formula  symmetry  system  functional  result
monoclinic Ba5B4O10F2  C2/c  at 300 K  r²SCAN  median phonon mean free path for heat conduction 7.8 nm; median relaxation time of heat-carrying phonons 4.0 ps
monoclinic TiGeO4  P21/c  at 300 K  r²SCAN  median phonon mean free path for heat conduction 4.6 nm; median relaxation time of heat-carrying phonons 1.2 ps
monoclinic CH4LiN3 (lithium guanidinate)  P21/c  at 300 K  r2SCAN+rVV10  median phonon mean free path for heat conduction 18 nm; median phonon group velocity (heat-carrying modes) 2.9 km/s
triclinic CrVMoO7 (chromium vanadium molybdenum oxide)  P-1  at 600 K  r2SCAN+U  median phonon mean free path for heat conduction 2.7 nm; median relaxation time of heat-carrying phonons 1.3 ps
monoclinic Mn(SO4)2 (manganese(IV) sulfate)  C2/m  at 300 K  r2SCAN+U+rVV10  median phonon mean free path for heat conduction 14 nm; median phonon group velocity (heat-carrying modes) 3.7 km/s; median relaxation time of heat-carrying phonons 3.3 ps
tavorite iron fluorosulfate  C2/c  at 600 K  r2SCAN+U  median phonon mean free path for heat conduction 7.4 nm; median phonon group velocity (heat-carrying modes) 3.0 km/s; median relaxation time of heat-carrying phonons 2.2 ps
orthorhombic Zn(OH)F (zinc hydroxyfluoride)  Pnma  at 300 K  r²SCAN  median phonon mean free path for heat conduction 13 nm
orthorhombic UMgB2O7  Pbcm  at 300 K  r²SCAN  median phonon mean free path for heat conduction 21 nm; median phonon group velocity (heat-carrying modes) 2.5 km/s; median relaxation time of heat-carrying phonons 7.9 ps
tetragonal ScRb2Si4O10F  I4/m  at 300 K  r²SCAN  median phonon mean free path for heat conduction 3.3 nm; median relaxation time of heat-carrying phonons 2.2 ps
tetragonal YC2  I4/mmm  at 300 K  r²SCAN  median phonon mean free path for heat conduction 100 nm; median phonon group velocity (heat-carrying modes) 3.9 km/s; median relaxation time of heat-carrying phonons 21 ps
monoclinic NbP4O12  C2/c  at 600 K  r²SCAN  median phonon mean free path for heat conduction 8.0 nm; median phonon group velocity (heat-carrying modes) 3.1 km/s; median relaxation time of heat-carrying phonons 2.1 ps
monoclinic PdSO3 (palladium sulfite)  P21/m  at 300 K  r2SCAN+rVV10  median phonon mean free path for heat conduction 32 nm; median relaxation time of heat-carrying phonons 8.1 ps